First-principles data

formula  symmetry  case  functional  remark  defect formation energy [eV]
ordered Sn₀.₀₆₂₅Si₀.₉₃₇₅  P3m1, trigonal  neutral Si interstitial, 64-atom cell, Si-rich  DFT-LDA  doubtful: it includes the strain energy of another functional's geometry  1.8
Mg₆CuGa₂  P6̄2m, hexagonal  neutral Mg vacancy (13-fold site), 27-atom cell, from the pure elements  HSE06 hybrid DFT  doubtful: it includes the strain energy of another functional's geometry  0.9
In4NAs2Sb  R3m  neutral H interstitial, 32-atom cell, from the pure elements  r2SCAN meta-GGA  -  -1.5
MoAs₂  Cmc2₁, orthorhombic  neutral As vacancy (5-fold site), 36-atom cell, As-rich  r2SCAN meta-GGA  -  3.0
Co₅B₂Si  Fmmm, orthorhombic  neutral antisite B on the Co sublattice (4-fold site), 32-atom cell, from the pure elements  PET-OMat-S (machine-learned potential)  -  0.8
Zr3TiSb2As2  P3m1  neutral Ti-on-Sb antisite (next to 3 Ti and 3 Zr), 32-atom cell, from the pure elements  HSE06 hybrid DFT  doubtful: it includes the strain energy of another functional's geometry  3.7
ZrNbCo4  F-43m  neutral Zr-on-Co antisite, 24-atom cell, from the pure elements  HSE06 hybrid DFT  doubtful: it includes the strain energy of another functional's geometry  1.0
MgPd₂Ga  P6₃/mmc, hexagonal  neutral antisite Pd on the Ga sublattice, 32-atom cell, from the pure elements  PET-MAD-S 1.6 (machine-learned potential)  -  1.3
Al2Si2O7  P21/c  neutral Al vacancy, 44-atom cell, from the pure elements  r²SCAN+D4  doubtful: it includes the strain energy of another functional's geometry  13.5
Ta₄CoSi  P4/mcc, tetragonal  neutral interstitial He, 24-atom cell, from the pure elements  r²SCAN+SOC  doubtful: it includes the strain energy of another functional's geometry  3.9
Li₂IrSi₃  P6₃/mmc, hexagonal  neutral antisite Si on the Li sublattice, 36-atom cell, from the pure elements  MS-PBEl  doubtful: it includes the strain energy of another functional's geometry  1.7
HfPd₉Bi₂  P4/mmm, tetragonal  neutral interstitial N, 24-atom cell, from the pure elements  BLYP  doubtful: it includes the strain energy of another functional's geometry  2.0
Sr₂Rh₃Zn  R3̄m, rhombohedral  neutral antisite Rh on the Zn sublattice, 24-atom cell, from the pure elements  PET-OMat-S (machine-learned potential)  -  0.4
W₃MoSeTe₇  P3m1, trigonal  neutral W vacancy (site 2 of 3), 36-atom cell, from the pure elements  SevenNet-l3i5 (machine-learned potential)  doubtful: it includes the strain energy of another functional's geometry  1.2
Pb₃SnS₄  Pmn2₁, orthorhombic  neutral antisite Sn on the Pb sublattice (site 1 of 2), 32-atom cell, from the pure elements  DFT (PBEsol)  -  0.2
TaAu5  Amm2  neutral Au vacancy (site 3 of 5), 36-atom cell, Ta-rich  DFT (PBEsol)  -  0.6
In₆GaN₇  Imm2, orthorhombic  neutral interstitial O, 28-atom cell, from the pure elements  SevenNet-0 (machine-learned potential)  -  0.2
Ba₂GaBi₅  I4mm, tetragonal  neutral interstitial N, 32-atom cell, from the pure elements  HSE06 hybrid DFT  doubtful: it includes the strain energy of another functional's geometry  1.5
TaNbMoP3  Cm  neutral P vacancy (next to 2 Mo, 1 Nb and 3 Ta), 36-atom cell, from the pure elements  r²SCAN+SOC  doubtful: it includes the strain energy of another functional's geometry  4.1
cubic CuRh₂O₄  -  neutral Rh vacancy, 28-atom cell, from the pure elements  WC  doubtful: it includes the strain energy of another functional's geometry  1.4
MgTiNi  P4/nmm, tetragonal  neutral antisite Ni on the Ti sublattice, 24-atom cell, from the pure elements  PET-OMat-S (machine-learned potential)  -  0.6
AuSnSb₂  I4̄2d, tetragonal  neutral antisite Au on the Sb sublattice, 32-atom cell, from the pure elements  HSE06 hybrid DFT  doubtful: it includes the strain energy of another functional's geometry  0.8
ZrNi12  I4/mmm  neutral Zr-on-Ni antisite (10-fold site), 26-atom cell, Zr-rich  MACE-MPA-0 (machine-learned potential)  -  0.3
Mg4LaZn  Pmma  neutral Zn vacancy, 24-atom cell, from the pure elements  HSE06 hybrid DFT  doubtful: it includes the strain energy of another functional's geometry  0.8
FeCuBi₂O₆  R3, rhombohedral  neutral O vacancy (3-fold site), 40-atom cell, from the pure elements  r2SCAN meta-GGA  not the ground state; doubtful  1.4
Ga₃P₂As  Cc, monoclinic  neutral antisite As on the P sublattice (site 1 of 2), 36-atom cell, from the pure elements  HSE06 hybrid DFT  doubtful: it includes the strain energy of another functional's geometry  0.2
Y₃Zn₄Ga₄  C2/m, monoclinic  neutral Zn vacancy, 33-atom cell, from the pure elements  SOGGA  doubtful: it includes the strain energy of another functional's geometry  1.4
Ti₆TaAlC₄  P6̄m2, hexagonal  neutral C vacancy (site 2 of 2), 48-atom cell, from the pure elements  vdW-DF-C09  doubtful: it includes the strain energy of another functional's geometry  2.4
Ti₃MnPd₄  P4/mmm, tetragonal  neutral Ti vacancy (8-fold site), 32-atom cell, from the pure elements  SevenNet-0 (machine-learned potential)  -  1.6
CaYPt₂  P4/mmm, tetragonal  neutral antisite Ca on the Y sublattice, 32-atom cell, from the pure elements  PET-MAD-S 1.6 (machine-learned potential)  -  0.8
Sc₈P₃Te₃S  R3̄m, rhombohedral  neutral P interstitial, 30-atom cell, from the pure elements  DFT (PBEsol)  -  -3.4
La₉In₃N₂  P3̄m1, trigonal  neutral La interstitial, 28-atom cell, from the pure elements  r2SCAN meta-GGA  -  2.6